a 6-layer stack of BN in Ab Ca Bc Ca Ab Bc stacking, sites lettered from the bottom, anions in capitals by r2SCAN+rVV10 (remark: not checked against measurements) → difference in mean electrostatic potential at the atomic sites (layer 2 minus layer 1, counted from the bottom) -93.8 mV, transferred electron density Δn from layer 1 (lower) to layer 2 (upper) 2.95 ×10¹² cm⁻², difference in mean electrostatic potential at the atomic sites (layer 3 minus layer 2, counted from the bottom) -118.6 mV, transferred electron density Δn from layer 2 (lower) to layer 3 (upper) 3.25 ×10¹² cm⁻², difference in mean electrostatic potential at the atomic sites (layer 4 minus layer 3, counted from the bottom) 121.5 mV, transferred electron density Δn from layer 3 (lower) to layer 4 (upper) -3.28 ×10¹² cm⁻²
MoS2, 6 layers, stacking sequence AbA/BcB/CaC/AbA/CaC/BcB, stacking sequence read from the bottom up, capital letters denote anions by r2SCAN+rVV10 (remark: not checked against measurements) → difference in mean electrostatic potential at the atomic sites (layer 2 minus layer 1, counted from the bottom) -46.7 mV, transferred electron density Δn from layer 1 (lower) to layer 2 (upper) 1.67 ×10¹² cm⁻², difference in mean electrostatic potential at the atomic sites (layer 3 minus layer 2, counted from the bottom) -55.9 mV, transferred electron density Δn from layer 2 (lower) to layer 3 (upper) 1.76 ×10¹² cm⁻², difference in mean electrostatic potential at the atomic sites (layer 4 minus layer 3, counted from the bottom) -55.1 mV, transferred electron density Δn from layer 3 (lower) to layer 4 (upper) 1.78 ×10¹² cm⁻²